LaMgGa$_{4}$ (No. 191) was studied in r2SCAN, where its mean net atomic charge of La from Bader analysis equals 1.36 e, its mean net atomic charge of Mg from Bader analysis equals 1.53 e and its mean net atomic charge of Ga from Bader analysis equals -0.72 e.
VWO$_{4}$ (No. 33) was studied in r2SCAN+U, where its mean net atomic charge of V from Bader analysis equals 1.95 e, its mean net atomic charge of W from Bader analysis equals 2.91 e and its mean net atomic charge of O from Bader analysis equals -1.22 e.
Within r2SCAN+U+rVV10, MnAgK2Br5 (Cmc2_1) is found to have a mean net atomic charge of K from Bader analysis of 0.85 e, a mean net atomic charge of Ag from Bader analysis of 0.48 e, a mean net atomic charge of Mn from Bader analysis of 1.32 e and a mean net atomic charge of Br from Bader analysis of -0.70 e.
Within r2SCAN, YSc$_{2}$In (No. 123) is found to have a mean net atomic charge of Y from Bader analysis of 1.03 e, a mean net atomic charge of Sc from Bader analysis of 0.67 e and a mean net atomic charge of In from Bader analysis of -2.36 e.
Y$_{2}$RuIrZn (No. 44) was studied in r2SCAN, where its mean net atomic charge of Y from Bader analysis equals 1.63 e, its mean net atomic charge of Ru from Bader analysis equals -1.34 e, its mean net atomic charge of Ir from Bader analysis equals -1.80 e and its mean net atomic charge of Zn from Bader analysis equals -0.12 e.
Tl2Sc2SnS6 (C2/m) was studied in r2SCAN+rVV10, where its mean net atomic charge of Tl from Bader analysis equals 0.65 e, its mean net atomic charge of Sc from Bader analysis equals 1.88 e, its mean net atomic charge of Sn from Bader analysis equals 1.71 e and its mean net atomic charge of S from Bader analysis equals -1.13 e.
C$_{5}$H$_{8}$N$_{2}$O (No. 2) was studied in r2SCAN+rVV10, where its mean net atomic charge of C from Bader analysis equals 0.52 e, its mean net atomic charge of H from Bader analysis equals 0.16 e, its mean net atomic charge of O from Bader analysis equals -1.25 e and its mean net atomic charge of N from Bader analysis equals -1.33 e.
Within r2SCAN, Y$_{8}$SiSe$_{3}$S$_{4}$ (No. 166) is found to have a mean net atomic charge of Y from Bader analysis of 1.72 e, a mean net atomic charge of Si from Bader analysis of -2.24 e, a mean net atomic charge of Se from Bader analysis of -1.56 e and a mean net atomic charge of S from Bader analysis of -1.72 e.
CaThBr6 (Pmma) was studied in r2SCAN+rVV10, where its mean net atomic charge of Ca from Bader analysis equals 1.58 e, its mean net atomic charge of Th from Bader analysis equals 2.46 e and its mean net atomic charge of Br from Bader analysis equals -0.67 e.
Within r2SCAN, Ti4Zn5Al2 (P2/m) is found to have a mean net atomic charge of Ti from Bader analysis of 0.99 e, a mean net atomic charge of Zn from Bader analysis of -0.68 e and a mean net atomic charge of Al from Bader analysis of -0.27 e.
Rb$_{2}$MnZrSe$_{4}$ (No. 70) was studied in r2SCAN+rVV10, where its mean net atomic charge of Rb from Bader analysis equals 0.83 e, its mean net atomic charge of Mn from Bader analysis equals 1.04 e, its mean net atomic charge of Zr from Bader analysis equals 1.85 e and its mean net atomic charge of Se from Bader analysis equals -1.14 e.
Cs$_{2}$PoI$_{6}$ (No. 225) was studied in r2SCAN+rVV10, where its mean net atomic charge of Cs from Bader analysis equals 0.85 e, its mean net atomic charge of Po from Bader analysis equals 1.17 e and its mean net atomic charge of I from Bader analysis equals -0.48 e.
Ti$_{4}$Ni$_{15}$Pd (No. 123) was studied in r2SCAN, where its mean net atomic charge of Ti from Bader analysis equals 1.45 e, its mean net atomic charge of Ni from Bader analysis equals -0.36 e and its mean net atomic charge of Pd from Bader analysis equals -0.39 e.
Dy7Co4InGe12 (P4/m) was studied in r2SCAN, where its mean net atomic charge of Dy from Bader analysis equals 1.52 e, its mean net atomic charge of Co from Bader analysis equals -0.49 e, its mean net atomic charge of In from Bader analysis equals -0.48 e and its mean net atomic charge of Ge from Bader analysis equals -0.68 e.
CsSrVI$_{6}$ (No. 5) was studied in r2SCAN+U+rVV10, where its mean net atomic charge of Cs from Bader analysis equals 0.84 e, its mean net atomic charge of Sr from Bader analysis equals 1.54 e, its mean net atomic charge of V from Bader analysis equals 1.48 e and its mean net atomic charge of I from Bader analysis equals -0.64 e.
Within r2SCAN, YInSi (Cmcm) is found to have a mean net atomic charge of Y from Bader analysis of 1.55 e, a mean net atomic charge of In from Bader analysis of -0.37 e and a mean net atomic charge of Si from Bader analysis of -1.18 e.
Within r2SCAN+U, BiV$_{5}$O$_{10}$ (No. 1) is found to have a mean net atomic charge of Bi from Bader analysis of 1.41 e, a mean net atomic charge of V from Bader analysis of 2.11 e and a mean net atomic charge of O from Bader analysis of -1.20 e.
Within r2SCAN, LaAu$_{6}$Al (No. 123) is found to have a mean net atomic charge of La from Bader analysis of 1.74 e, a mean net atomic charge of Au from Bader analysis of -0.64 e and a mean net atomic charge of Al from Bader analysis of 2.08 e.
Within r2SCAN+rVV10, Rb2TbTmTe4 (P2/m) is found to have a mean net atomic charge of Rb from Bader analysis of 0.77 e, a mean net atomic charge of Tb from Bader analysis of 1.79 e, a mean net atomic charge of Tm from Bader analysis of 1.82 e and a mean net atomic charge of Te from Bader analysis of -1.29 e.
Within r2SCAN, ScHfRu (No. 38) is found to have a mean net atomic charge of Sc from Bader analysis of 1.34 e, a mean net atomic charge of Hf from Bader analysis of 0.68 e and a mean net atomic charge of Ru from Bader analysis of -2.02 e.
Within r2SCAN, Y$_{2}$S$_{3}$ (yttrium sulfide) (No. 11) is found to have a mean net atomic charge of Y from Bader analysis of 2.04 e and a mean net atomic charge of S from Bader analysis of -1.36 e.
Within r2SCAN, BaSr$_{2}$WN$_{4}$ (No. 31) is found to have a mean net atomic charge of Ba from Bader analysis of 1.41 e, a mean net atomic charge of Sr from Bader analysis of 1.49 e, a mean net atomic charge of W from Bader analysis of 2.36 e and a mean net atomic charge of N from Bader analysis of -1.69 e.
Fe$_{3}$Pd$_{4}$Cu (No. 139) was studied in r2SCAN, where its mean net atomic charge of Fe from Bader analysis equals 0.65 e, its mean net atomic charge of Pd from Bader analysis equals -0.52 e and its mean net atomic charge of Cu from Bader analysis equals 0.11 e.
Within r2SCAN, Ba2Cu2Zn15 (R-3m) is found to have a mean net atomic charge of Ba from Bader analysis of 1.12 e, a mean net atomic charge of Cu from Bader analysis of -0.17 e and a mean net atomic charge of Zn from Bader analysis of -0.13 e.